{"formula": "freestanding (001)-oriented tetragonal HfO2 (P42/nmc) thin film with a thickness of 6 cation layers", "case": "indexing cell: 3.6 × 3.6 × 5.2 Å, surface substitution: O → 2 Cl, count on each face: 1 per 25 Å² cell", "xc": "HSE06 on r2SCAN+rVV10 geometries", "remark": "this method missed its lab check; it may have no barrier to the lower form; only metastable; the k-mesh can miss a band edge", "ionisation energy from the bulk band edge (mean of both faces) [eV]": 10.00}
{"formula": "unsupported (001) nanosheet comprising 6 cationic layers of antipolar Pbca-Hf0.5Zr0.5O2", "case": "indices relative to a 10.0 × 5.2 × 5.1 Å cell, Hf and Zr ordered in alternate planes, without passivation, 2 La_Hf and 1 O vacancy per 53 Å² cell, dopants in the slab's central layers", "xc": "r2SCAN+rVV10", "remark": "not checked against measurements; the doped film is only metastable; the k-mesh can miss a band edge", "ionization potential (IP) at the face with the higher vacuum level [eV]": 7.12, "depth of the valence band maximum below the lower of the two surface vacuum levels [eV]": 6.56, "electron affinity χ on the side with the higher vacuum level [eV]": 3.52, "lower-vacuum-level-side electron affinity [eV]": 2.96, "calculated bandgap energy (counting any surface states) [eV]": 3.60}
{"formula": "(0001) slab in vacuum with 3 cation layers cleaved from bulk wurtzite GaN (space group P6_3mc)", "case": "(2×2) surface cell, OH⁻ on the positive face and H⁺ on the negative face, 3 of each added per 35 Å²", "xc": "one-shot HSE06 on r2SCAN+rVV10 orbitals and geometries", "remark": "this method missed its lab check; sensitive to the arrangement of H; the k-mesh can miss a band edge", "ionisation energy I from bulk Ev at the surface with positive bound charge [eV]": 5.50}
{"formula": "freestanding Hf0.5Zr0.5O2 membrane with (010) faces and 6 cation layers, derived from the polar oIII polymorph (Pca2_1)", "case": "pristine surfaces, 1×2 lateral cell, c-axis polarization, Hf and Zr occupying alternate cation planes", "xc": "HSE06 on r2SCAN+rVV10 geometries", "remark": "not checked against measurements; it may have no barrier to the lower form; only metastable; the k-mesh can miss a band edge", "ionization potential (IP) at the face with the higher vacuum level [eV]": 8.95, "depth of the valence band maximum below the lower of the two surface vacuum levels [eV]": 8.11, "electron affinity χ on the side with the higher vacuum level [eV]": 3.70, "lower-vacuum-level-side electron affinity [eV]": 2.86}
{"formula": "freestanding (101)-oriented tetragonal ZrO2 (P42/nmc) thin film with a thickness of 6 cation layers", "case": "3.6 × 3.6 × 5.2 Å cell setting, adsorbate-free, 1 Zr-site Mg dopant(s) and 1 vacant O site(s) per 45 Å² cell, dopants at mid-thickness", "xc": "one-shot HSE06 on r2SCAN+rVV10 orbitals and geometries", "remark": "not checked against measurements; the doped film is only metastable; the k-mesh can miss a band edge", "ionization potential (IP) at the face with the higher vacuum level [eV]": 7.90, "depth of the valence band maximum below the lower of the two surface vacuum levels [eV]": 7.55, "electron affinity χ on the side with the higher vacuum level [eV]": 2.46, "lower-vacuum-level-side electron affinity [eV]": 2.11, "calculated bandgap energy (counting any surface states) [eV]": 5.44}
{"formula": "unsupported (211) nanosheet comprising 5 cationic layers of antipolar Pbca-ZrO2", "case": "hkl in the 10.1 × 5.3 × 5.1 Å cell setting, 3 HF/91 Å² adsorbed on each face", "xc": "r2SCAN+rVV10", "remark": "the same calculation in HSE06 missed its lab check; sensitive to the arrangement of H; the k-mesh can miss a band edge", "ionisation energy from the bulk band edge (mean of both faces) [eV]": 7.17}
{"formula": "6-cation-layer unsupported (101) slab of anatase TiO2 (space group I41/amd)", "case": "2x1 cell, bare film, Ge-doped at 1 Ti sites, cell area 39 Å², dopants in the 2nd cation layer", "xc": "r2SCAN+rVV10", "remark": "not checked against measurements; the k-mesh can miss a band edge", "IP (surface near the dopants) [eV]": 7.66, "ionization energy at the surface far from the dopants [eV]": 7.70, "E_vac − E_CBM at the surface near the dopants [eV]": 5.01, "EEA at the face opposite the dopant side [eV]": 5.04, "calculated bandgap energy (counting any surface states) [eV]": 2.66}
{"formula": "P-3m1 hexagonal La2O3 (10-10) film, free-standing, 4 cation layers", "case": "hkl for a 3.9 × 3.9 × 6.1 Å cell, 2×1 in-plane cell, +2 H2O per face per 48 Å²", "xc": "HSE06 on r2SCAN+rVV10 geometries", "remark": "not checked against measurements; sensitive to the arrangement of H; the k-mesh can miss a band edge", "ionization potential (IP) at the face with the higher vacuum level [eV]": 6.22, "depth of the valence band maximum below the lower of the two surface vacuum levels [eV]": 6.01, "electron affinity χ on the side with the higher vacuum level [eV]": 1.18, "lower-vacuum-level-side electron affinity [eV]": 0.97, "calculated bandgap energy (counting any surface states) [eV]": 5.04}